DFT results

Q: What does DFT (r2SCAN) give for tetragonal La2MnPt3As4 (space group P-4m2) (magnetic moments reversed on every other (001) plane)?
A: The density of states within about 0.4 eV of the Fermi level is 0.349 states/eV per atom, the largest spin moment on one atom is 4.049 μB and the energy relative to the ferromagnetic start is 2.69 meV per Mn atom.

Task: estimate the DFT (PBEsol) result for orthorhombic Au2CuAlTe4 (space group Aem2) (under 1 GPa pressure).
Answer: density of states within about 0.4 eV of the Fermi level 0.505 states/eV per atom